* gallium antimonide (GaSb) (space group F-43m), H_i at the 90° Sb-core Shockley partial, Burgers vector 1/6⟨112⟩, line along ⟨110⟩, glide plane (111), core structure: glide set, with the double-period reconstruction, one defect per 17.3 Å of line: HSE06 on r2SCAN geometries (remark: not checked against measurements; an electronic state is unsure) lowest-formation-energy charge state in the dislocation core, E_F at midgap -1 e, thermodynamically stable defect charge state in bulk, midgap Fermi level 1 e, Fermi level above the bulk VBM at which the defect in the bulk changes between charge states +1 and -1 0.49 eV
* monoclinic HfO2 (space group P21/c), C on O's site next to Zr on Hf's site, charge +1, spin 1/2, on the O site with 3 Hf at a mean 2.08 Å, about C1 symmetry, nucleus: Zr with 6 O at 2.08 to 2.22 Å and 1 C at 2.14 Å, part of the defect, 2.14 Å from the atom with the most spin: PBEsol on HSE06 geometries ⁹¹Zr nuclear quadrupole coupling constant (NQCC) 55.1 MHz, Voronoi spin population of the atom 0.035 electrons
* wurtzite AlN (space group P63mc), Y on Al's site next to Zr on Al's site, charge -1, spin 1, about Cs symmetry, nucleus: Al with 4 N at 1.86 to 1.89 Å, 2.91 Å from the atom with the most spin, mean of 2 alike: DD-PBE0 on HSE06 geometries (remark: sensitive to the k-mesh; the isotropic part lacks core polarization) ²⁷Al isotropic hyperfine coupling constant 2.41 MHz, ²⁷Al dipolar hyperfine coupling b (A_∥ = a_iso + 2b) 0.95 MHz
* chlorine-doped TiO2 in the anatase (I41/amd) structure (Cl on 3.12% of O sites, 1.8×10²¹ Cl atoms per cm³), supercell with periodic neutral dopants, lattice constants from r2SCAN for the undoped host, m site, no spin-orbit: DFT (r2SCAN) (remark: not checked against measurements; the Fermi level is uncertain) E_F relative to the CB edge 0.423 eV
* (2×1) Si(001) with H termination everywhere else, band of the Si-H stretch of SiH bonded to three Si (one mode per cell) beside the reacting site before the step H2O(g) → OH* + H* (at the two atoms of one dimer (bare Si and bare Ge)), computational cell 2.4 nm² in area: DFT-PBEsol bond length averaged over the stretching bonds 1.506 Å
* a-SiO2, 1.4 free OH per square nanometre, ligand transfer O* + BF3 → O-BF2* + F*, which hands F to a top Si atom (originally bonded to 4 O), periodic surface cell, 1.45 nm² in area: transition-state theory on ωB97M-V//r2SCAN+rVV10 (remark: not checked against measurements; one patch of a glass that a learned potential made; the site is in a strained three-membered ring; the surface is metastable, as it has a lower form) common logarithm of the reaction frequency per free site in s⁻¹ at 150 °C, gas supplied at 1 Torr 2.7, common logarithm of the reaction frequency per free site in s⁻¹ at 250 °C, gas supplied at 1 Torr 2.4, common logarithm of the reaction frequency per free site in s⁻¹ at 350 °C, gas supplied at 1 Torr 2.2, log10 k (k in s⁻¹) at 150 °C, starting from the adsorbed state 8.2, log10 k (k in s⁻¹) at 250 °C, starting from the adsorbed state 8.9, log10 k (k in s⁻¹) at 350 °C, starting from the adsorbed state 9.4
* amorphous InGaZnO4 generated with a cooling rate of 270 K/ps, O atom (neighbours Ga at 1.82 Å (which has 4 O), Ga at 1.94 Å (5 O), Zn at 1.99 Å (4 O)), defect-free, melt-quenched sample 8, broadened by 1 eV, energy scale aligned to the experimental peak of ZnO: r2SCAN with a full core hole (remark: such values missed their lab check; a learned potential made the glass) oxygen K-edge photoabsorption onset (defined by σ reaching 0.25 Mb) 531.93 eV, centre of gravity of the oxygen K-edge X-ray absorption spectrum over 528–548 eV 539.15 eV, location of the 1st of 4 maxima in the O K-edge absorption cross-section 534.2 eV, photon energy of O K-edge absorption peak 2 of 4 536.6 eV, O K-edge absorption peak energy (3rd of 4 peaks) 539.1 eV, oxygen K-edge absorption peak energy (4th of 4 peaks) 542.8 eV
* (001) SnF4 surface, ligand transfer F* + Ga(CH3)3 → CH3* + GaF(CH3)2, which hands CH3 to a top Sn atom (originally bonded to 6 F), periodic surface cell, 1.65 nm² in area: RPBE//r2SCAN+rVV10 (remark: not checked against measurements) relative energy of the most stable bound configuration found, referenced to the separated reactants -1.36 eV, reaction energy from the most strongly bound state found to the separated products 0.21 eV
* Ge monovacancy in the vicinity of the Si0.75Ge0.25(110)/SiO2 interface with Si0.75Ge0.25 epitaxially strained to Si, in the Si0.75Ge0.25, 6.8 Å away from interface 1, site bonded to 1 germanium and 3 silicon atoms: hybrid DFT (HSE06) (remark: one site in one model; a nearby site is lower; a lower state of another sort isn't counted; not converged with the cell's size; this method missed its lab check) Hubbard U of the defect level, U_eff, with q = 0 as the middle charge state 0.80 eV
* molybdenum phosphide (MoP) (space group P-6m2), lithium interstitial: RPBE on r2SCAN geometries (remark: not checked against measurements) solution energy of Li relative to bulk Li 1.88 eV
* reaction Ru(dmbd)(CO)3* → Ru(CO)3* + dmbd* on Ru(10-15) precovered with 11.8 H per nm², 1.69 nm² cell, dmbd: 2,3-dimethylbutadiene: harmonic transition-state theory on RPBE//rev-vdW-DF2 (remark: an adsorbed state may be short-lived; it may split as it lands; DFT didn't follow the whole path; may be too fast, as any rise to the separated fragments isn't counted; the reactant is unbound in this method, so this means little) log10 of the forward rate constant in s⁻¹ at 200 °C 3.0, log10 of the forward rate constant in s⁻¹ at 300 °C 4.5, log10 of the forward rate constant in s⁻¹ at 400 °C 5.5
* a-InZnO (In:Zn = 1:3), O atom (bonded to 2 In and 2 Zn; 3.90 Å from the defect) (the higher in coupling of 2 such) at an O vacancy with one H 4.1 Å away (charge -1; as H on metal; the missing O was bonded to 1 In and 3 Zn; the metals nearest to the vacant site are In at 1.4 Å, Zn at 1.8 Å, Zn at 2.1 Å, Zn at 2.7 Å and Zn at 3.3 Å): DFT (r2SCAN) (remark: such values missed their lab check; a learned potential made the glass; it may ionize in a larger cell; metals trap two of the electrons, and in HSE06 such forms are almost never as stable as charge +1) ¹⁷O quadrupole coupling constant (C_Q) 2.05 MHz, quadrupolar asymmetry 0.65
* a-InZnO (In:Zn = 1:1), O atom (bonded to 2 In and 2 Zn; 3.69 Å from the defect) at an O vacancy with one H 3.6 Å away (charge -1; as H on metal; the missing O was bonded to 1 In and 3 Zn; the metals nearest to the vacant site are In at 2.0 Å, Zn at 2.1 Å, In at 2.4 Å, In at 2.6 Å and Zn at 3.1 Å): HSE06 on r2SCAN geometries (remark: such values missed their lab check; a learned potential made the glass; it may ionize in a larger cell; metals trap two of the electrons, and in HSE06 such forms are almost never as stable as charge +1) ¹⁷O quadrupole coupling constant (C_Q) 1.66 MHz
* amorphous multicomponent oxide with In, Ga and Zn cations in a mole ratio of 5:1:3, Zn atom (bonded to 4 O; 3.64 Å from the defect) at an O vacancy holding two H (charge 0; as two H on metals; the missing O was bonded to 2 In, 1 Ga and 1 Zn; nearest metals Zn at 2.1 Å, Ga at 2.1 Å, In at 2.2 Å, In at 2.3 Å and In at 3.4 Å): DFT (r2SCAN) (remark: not checked against measurements; a learned potential made the glass; with the core hole its sign may differ) Zn 1s binding energy shift in the initial-state approximation, relative to the Zn mean in the pristine film -0.33 eV, initial-state contribution to the Zn 1s binding energy shift, referenced to the same atom with no defect present -0.10 eV
* silicon carbodiimide nitride (Si2CN4) (space group Aea2), palladium interstitial, under the most favourable growth conditions for the dopant, Δμ_Pd = 0 eV relative to the elemental phase: r2SCAN with HSE06 band edges (remark: a lower state may be missing; an unsure finite-size correction; not checked against measurements) defect formation energy of the +3 charge state for E_F at the valence band edge -0.24 eV, defect formation energy of the +2 charge state for E_F at the valence band edge -0.82 eV, defect formation energy of the -3 charge state for E_F at the valence band edge 16.43 eV, defect formation energy of the -4 charge state for E_F at the valence band edge 22.60 eV
* β-Si3N4 (space group P63/m), Bi on Si's site, charge 0, spin 1/2, about Cs symmetry, nucleus: N with 2 Si at 1.67 to 1.69 Å and 1 Bi at 2.11 Å, with the most spin, mean of 2 alike: hybrid DFT (HSE06) (remark: this charge is never the stable one) ¹⁴N Fermi contact hyperfine constant 57.7 MHz, dipolar hyperfine coupling T of ¹⁴N (A∥ = A_iso + 2T) 12.2 MHz, ¹⁴N nuclear quadrupole coupling constant -2.36 MHz, η_EFG 0.54, Voronoi spin population of the atom 0.223 electrons, integrated s spin density inside the atomic PAW sphere 0.021 electrons
* bare cubic TaN(100), distorted, Al atom (bonded to O and 2 C, and to N of the surface) of intact adsorbed AlMe2(OiPr), coverage 0.65 per nm²: r2SCAN ΔSCF on r2SCAN+rVV10 geometries (remark: not checked against measurements; the thin slab distorts; the surface is metastable, as it has a lower form; the slab is probably too thin, so it may be 0.4 eV off) core-level Al 2p3/2 binding-energy shift (relative to Al bonded to O and 2 C in gaseous AlMe2(OiPr), after adding the adsorbate-free surface's work function) -2.06 eV, initial-state part of the Al 2p3/2 shift (relative to Al bonded to O and 2 C in gaseous AlMe2(OiPr), after adding the adsorbate-free surface's work function) 0.17 eV, final-state (screening) part of the Al 2p3/2 shift (relative to Al bonded to O and 2 C in gaseous AlMe2(OiPr), after adding the adsorbate-free surface's work function) -2.23 eV
* amorphous Ga2O3, O atom (bonded to 3 Ga; to 4 Ga without the defect; 2.73 Å from the defect) at an O vacancy (charge 0; the missing O was bonded to 3 Ga; nearest metals Ga at 1.6 Å, Ga at 1.7 Å, Ga at 1.8 Å, Ga at 3.2 Å and Ga at 3.4 Å): DFT (r2SCAN) (remark: such values missed their lab check; a learned potential made the glass) ¹⁷O quadrupole coupling constant (C_Q) 4.22 MHz, quadrupolar asymmetry 0.86
* second transition state in the aqueous cleavage of the Sn-O bond of Sn(CH3)(OH)2-OSn(OH)2CH3 (a cluster model of a tin-oxo resist) by F⁻, 3 further explicit waters, etchant at 1 mol/L, a path on which the metal first binds the new group; at this point: Sn-O breaks: ωB97M-V/SMD//B3LYP-D4 Sn-O WBO (bond to leaving group) 0.12
* amorphous multicomponent oxide with In, Ga and Zn cations in a mole ratio of 1:3:2, Zn atom (bonded to 4 O; 2.59 Å from the defect) at interstitial H (charge -1; as H on metal; nearest metals Zn at 1.8 Å, In at 2.0 Å, Zn at 2.6 Å, Ga at 2.8 Å and Ga at 2.9 Å): LAK on r2SCAN geometries (remark: such values missed their lab check; a learned potential made the glass; usually not the lowest form at this charge) ⁶⁷Zn quadrupole coupling constant (C_Q) -28.6 MHz
* CH2C(O)CHCO* + O* → CHC(O)CHCO* + OH* step on the (100) surface of Rh: optB88-vdW//rev-vdW-DF2 (remark: the same calculation in rev-vdW-DF2 missed its lab check) activation barrier with respect to the separately adsorbed reactants 1.33 eV
* hydroxylated α-Al2O3(0001), with 15.3 bridging OH per nm², C atom (bonded to 3 H and O; one of 4 alike) of intact adsorbed Ti(OMe)4, coverage 0.73 per nm²: r2SCAN ΔSCF on r2SCAN+rVV10 geometries (remark: its lab check passed, but had no case like this) C 1s binding energy (referenced to the vacuum level of the adsorbate-free surface, calibrated to one measured line) 291.05 eV
* the reactant complex of the gas-phase ligand exchange GeCl3CH3 + Al(CH3)3 → GeCl2(CH3)2 + Al(CH3)2Cl, singlet: r2SCAN-D4//ωB97X-D3(BJ) (remark: not checked against measurements) H(298 K) − ΣH(free reactants, 298 K) -26.6 kJ/mol
* amorphous multicomponent oxide with In, Ga and Zn cations in a mole ratio of 2:1:2, Zn atom (neighbours O at 1.87, 1.94 and 2.01 Å; H at 1.62 Å; nearest metal Zn at 2.70 Å; 1.62 Å from the defect) at an O vacancy holding two H (charge 0; as two H on metals; the missing O was bonded to 2 In and 1 Zn; nearest metals Zn at 2.0 Å, In at 2.1 Å, Zn at 2.9 Å, In at 3.1 Å and Zn at 3.4 Å): r2SCAN ΔSCF (remark: not checked against measurements; a learned potential made the glass; includes a lasting rearrangement of the glass) Zn 2p XPS binding energy shift vs. the mean over Zn atoms in the defect-free film -0.12 eV
* an extra Ir atom in amorphous Ga2O3, charge -1, Fermi level at mid-gap, mean over cells' lowest sites: r2SCAN+rVV10 on r2SCAN geometries (remark: not checked against measurements; a learned potential made the glass; charge or spin leaves the guest in some cells) solution energy relative to bulk Ir 4.00 eV, solution energy relative to a free Ir atom -3.58 eV
* amorphous In-Zn oxide (In:Zn = 5:1), H atom (of a hydroxyl; nearest O at 1.018 and 1.55 Å; its O has In at 2.10 Å (which has 5 O), In at 2.23 Å (5 O), In at 2.36 Å (6 O)) at an O vacancy holding two H (charge +2; as one H on metal and a hydroxyl; the missing O was bonded to 2 In and 1 Zn; nearest metals Zn at 1.9 Å, In at 2.3 Å, In at 2.5 Å, Zn at 2.7 Å and In at 3.4 Å): HSE06 on r2SCAN geometries (remark: such values missed their lab check, which had only other elements; a learned potential made the glass) ²H quadrupolar coupling constant (C_Q) 0.153 MHz, quadrupolar asymmetry 0.08
* Ir(111) (clean surface), C atom (bonded to 3 H and C; C-C 1.49 Å; one of 4 alike) of intact adsorbed Ir(acac)3, areal coverage of 0.63 per square nanometer: PBEsol ΔSCF on r2SCAN+rVV10 geometries (remark: not checked against measurements) core-level C 1s binding-energy shift (relative to C bonded to 3 H and C in gaseous Ir(acac)3, after adding the adsorbate-free surface's work function) 0.05 eV
* bilayer of BiTeCl (Te-Bi-Cl from the bottom) sliding from AbC AcB to AbC BaC stacking, stacking listed bottom to top, anions in uppercase: DFT (LDA) (remark: not checked against measurements; the LDA lacks long-range dispersion) interlayer binding energy in AbC BaC stacking 9.87 meV/Å^2
* gaseous Ni(EtCp), name: (ethylcyclopentadienyl)nickel: G0W0@ωB97X-D3(BJ)//ωB97X-D3(BJ) (remark: not checked against measurements) binding energy of occupied level 19, counted from the highest, with levels of like energy grouped 12.8 eV, binding energy of occupied level 20, counted from the highest, with levels of like energy grouped 12.8 eV, binding energy of occupied level 21, counted from the highest, with levels of like energy grouped 13.0 eV, binding energy of occupied level 22, counted from the highest, with levels of like energy grouped 13.2 eV, binding energy of occupied level 23, counted from the highest, with levels of like energy grouped 13.3 eV, binding energy of occupied level 24, counted from the highest, with levels of like energy grouped 13.3 eV
* gaseous La(NH2)(NEtMe)2, name: amidobis(ethylmethylamido)lanthanum: B2GP-PLYP-D3(BJ)//ωB97X-D3(BJ) (remark: not checked against measurements) IP_vert 7.15 eV, AIE 6.48 eV, vertical EA 0.18 eV, AEA 0.31 eV, anion VDE 0.45 eV
* intermetallic Ru2Al3 (space group I4/mmm), vacancy-assisted rhodium migration, on the Ru sublattice, in a pair with one Ru vacancy: RPBE on r2SCAN geometries (remark: not checked against measurements; an upper bound; activation energies built on it missed their lab check) barrier to migration parallel to the (001) plane 2.99 eV, upper bound on the migration barrier for three-dimensional diffusion 6.24 eV, peak energy of the highest impurity–vacancy exchange step, measured from the most strongly bound impurity–vacancy pair 2.74 eV
* cubic yttria, aluminum dopant on an yttrium site adjacent to an aluminum dopant on an yttrium site, charge 0, C1 symmetry, local vibrational mode: the 2nd highest of 3, mainly a stretch of O-Al: DFT (r2SCAN) (remark: the structure may be metastable in r2SCAN; may lie within the host's longitudinal optical band) mode kinetic energy fraction on O at 1.83 Å from the defect's Al 0.50, mode kinetic energy fraction on the defect Al with the shorter nearest-neighbor Al–O distance 0.13, mode kinetic energy fraction on O at 1.82 Å from the defect's Al 0.06, mode kinetic energy fraction on O at 1.85 Å from the defect's Al 0.05, kinetic energy distribution (KED) fraction for one oxygen atom in the vicinity of the defect 0.03